Computed values

[PBEsol] FrNa2AsS4 (space group I-42m): elastic constant C13 = 13.46 GPa, elastic constant C33 = 28.20 GPa, elastic constant C44 = 5.80 GPa, Poisson's ratio (Hill average) = 0.329, longitudinal speed of sound in a polycrystal = 3.169 km/s, transverse speed of sound in a polycrystal = 1.601 km/s
[PBEsol] BLiS4Si (space group I-4): elastic constant C13 = 42.01 GPa, elastic constant C33 = 66.35 GPa, elastic constant C44 = 37.76 GPa, Poisson's ratio (Hill average) = 0.278, longitudinal speed of sound in a polycrystal = 5.960 km/s, transverse speed of sound in a polycrystal = 3.308 km/s
[PBEsol] Al7GaP8 (space group P3m1): elastic constant C13 = 44.93 GPa, elastic constant C33 = 173.7 GPa, elastic constant C44 = 36.37 GPa, Poisson's ratio (Hill average) = 0.279, Vickers hardness (empirical estimate) = 6.770 GPa, longitudinal speed of sound in a polycrystal = 7.543 km/s
[PBEsol] BaCuZn2 (space group R3m): elastic constant C13 = 20.61 GPa, elastic constant C33 = 70.74 GPa, elastic constant C44 = 5.33 GPa, Drude plasma energy (mean over directions) = 5.075 eV, Drude plasma energy (in the basal plane) = 5.769 eV, Drude plasma energy (along c) = 3.275 eV